DFT results

At the DFT-PBEsol level, Ga(Si) in zinc-blende Si0.5Ge0.5 (12.5% Ga doping) shows a unit cell dimension a of 5.574 Å, an avg. dopant–NN distance (4 neighbors) of 2.423 Å and a ΔV/V (per-atom volumes) of 0.916 %.
According to DFT-PBE, fluorite CdF2(111) (Fm-3m, No. 225) (12.7 Å slab) has a mean nearest-neighbour distance of 2.374 Å, an extent of the slab's atomic coordinates along the surface normal of 11.10 Å and a minimum atomic pair distance r_min of 2.373 Å.
At the r2SCAN+D3(BJ) level, GeAsSe (Pnna, No. 52) (remark: doubtful) shows a harmonic average of the effective mass of holes over crystal directions of 0.760 m_e.
According to DFT-PBE, In3NPAs (Cm) has an atomic volume of 23 Å³/atom.
At the DFT-PBEsol level, InScNP(11-20) (R3m, No. 160) (7.5 Å slab) shows a mean nearest-neighbour distance of 2.161 Å, an extent of the slab's atomic coordinates along the surface normal of 6.929 Å and a minimum atomic pair distance r_min of 1.963 Å.
According to DFT (LDA), WTiO4(100) (I-4m2, No. 119) (3.9 Å slab) has a mean nearest-neighbour distance of 1.848 Å, an extent of the slab's atomic coordinates along the surface normal of 2.913 Å and a minimum atomic pair distance r_min of 1.777 Å.
At the DFT-PBE level, the (100) surface of In6Al (C2/m) (11.7 Å film) shows a mean nearest-neighbour distance of 3.132 Å, an extent of the slab's atomic coordinates along the surface normal of 9.753 Å and a minimum atomic pair distance r_min of 3.012 Å.
At the DFT-PBE level, ordered Hf0.25Zr0.75O2(010) (Immm, No. 71) (6.9 Å slab) shows an ionization energy of 7.3 eV.